Calculated properties

Q: What does r²SCAN+rVV10 give for K<sub>4</sub>PdP<sub>2</sub>O<sub>8</sub> [P-1]?
A: The density is 3.46 g/cm³, the energy above competing phases is 10 meV/atom and the cohesive energy is 4.75 eV/atom.

Task: estimate the DFT-r2SCAN result for InHg<sub>2</sub>CuS<sub>4</sub> [Pmn2<sub>1</sub>].
Answer: density 6.24 g/cm³, energy above competing phases 15 meV/atom, cohesive energy 2.80 eV/atom and states at Fermi level 0.00 per eV per atom

When CdS (P63mc) is measured, the Young's modulus is 45 GPa. When CdS (hexagonal, P63mc) is measured, the shear modulus is 15 GPa (polycrystal, 293 K).
Q: What does DFT-r2SCAN give for rock salt CdS?
A: The shear modulus is 39 GPa and the Young's modulus is 100 GPa.

Q: What does r²SCAN+rVV10 give for SnTe [Pnma]?
A: The lattice thermal conductivity in its best direction at 300 K by the Boltzmann equation in r2SCAN is 2.11 W/(m K).

Q: What does DFT-r2SCAN give for Cd3ZnS4 [I-42m]?
A: The energy of formation is -0.85 eV/atom.

Q: What does r²SCAN's bands fitted to HSE06's (with spin-orbit coupling) give for YNbO<sub>8</sub>Se<sub>2</sub> [P2<sub>1</sub>/c]?
A: The band gap of the bands used, in HSE06 with spin-orbit coupling is 5.17 eV.

Task: estimate the DFT-r2SCAN result for AuSrO<sub>2</sub> [C2/m] (temperature: 300, carriers: electrons, doping: 19).
Answer: longitudinal modulus, as AMSET was given it 139 GPa

Q: What does Boltzmann equation in r²SCAN, with Mg's mass set to 118.7 give for dolomite-type MgSnB<sub>2</sub>O<sub>6</sub> (temperature: 300, grain: 20, mass of: Mg, mass: 118.7)?
A: The share of the lattice thermal conductivity that is tunnelling between modes at 300 K by the Boltzmann equation in r2SCAN, with one element's mass changed is 1.46 %, the share of the heat-carrying phonons' scattering that is by four-phonon collisions at 300 K by the Boltzmann equation in r2SCAN, with one element's mass changed is 5.4 %, the free path beyond which half of the heat is carried at 300 K by the Boltzmann equation in r2SCAN, with one element's mass changed is 63.8 nm, the lattice thermal conductivity along a at 300 K by the Boltzmann equation in r2SCAN, with one element's mass changed is 14.02 W/(m K), the lattice thermal conductivity along b at 300 K by the Boltzmann equation in r2SCAN, with one element's mass changed is 14.02 W/(m K) and the lattice thermal conductivity along c at 300 K by the Boltzmann equation in r2SCAN, with one element's mass changed is 11.34 W/(m K).

Q: What does r²SCAN with spin-orbit coupling give for chalcopyrite AlAgSe<sub>2</sub> [I-42d]?
A: The overall share of the valence edge's spins on one axis in r2SCAN is 50 %, the spin splitting at the conduction edge in r2SCAN is 0.000 meV, the linear coefficient of the conduction edge's spin splitting in r2SCAN is 0.03 eV Å, the share of Rashba's pattern in the conduction edge's spins in r2SCAN is 0.00 % and the valley splitting of the valence edge in r2SCAN is 0.000 meV.

Q: What does DFT-r2SCAN give for a (331)-oriented surface of Fe<sub>4</sub>NbZr [F-43m]?
A: The surface energy is 2.61 J/m2.

Task: estimate the MPB, on r²SCAN with the gap of HSE06 result for Ti<sub>8</sub>Pb<sub>8</sub>O<sub>23</sub> [Pmm2].
Answer: shortest wavelength at which a waveguide's dispersion is anomalous 1166 nm

Q: What does DFT-r2SCAN give for Al<sub>4</sub>Co<sub>5</sub>Mn [R-3m]?
A: The bulk modulus is 188 GPa.

Task: estimate the DFT-r2SCAN result for a (10-11)-oriented surface of Fe<sub>3</sub>ScSi<sub>2</sub> [P6/mmm].
Answer: work function 4.39 eV

Q: What does DFT-r2SCAN give for CuLaBaS<sub>3</sub> [Pnma]?
A: The bulk modulus is 65 GPa.

Q: What does Boltzmann equation in PET-MAD, on a structure that the potential relaxed and DFT didn't, with In's mass set to 96 give for In<sub>2</sub>MgO<sub>4</sub> [Imma] (temperature: 300, mass of: In, mass: 96.0)?
A: The share of the lattice thermal conductivity that is tunnelling between modes at 300 K by the Boltzmann equation in a learned potential, with one element's mass changed is 1.58 %, the share of the heat-carrying phonons' scattering that is by four-phonon collisions at 300 K by the Boltzmann equation in a learned potential, with one element's mass changed is 3.2 %, the free path beyond which half of the heat is carried at 300 K by the Boltzmann equation in a learned potential, with one element's mass changed is 112.8 nm, the lattice thermal conductivity along a at 300 K by the Boltzmann equation in a learned potential, with one element's mass changed is 16.89 W/(m K), the lattice thermal conductivity along b at 300 K by the Boltzmann equation in a learned potential, with one element's mass changed is 21.61 W/(m K) and the lattice thermal conductivity along c at 300 K by the Boltzmann equation in a learned potential, with one element's mass changed is 18.49 W/(m K).

In the lab, ZnTe0.5S0.5 (alloy) shows a band gap of 2.36 eV.
Q: What does r²SCAN+rVV10 give for ordered ZnTe<sub>0.5</sub>S<sub>0.5</sub> [I-42d]?
A: The computed band gap is 2.03 eV.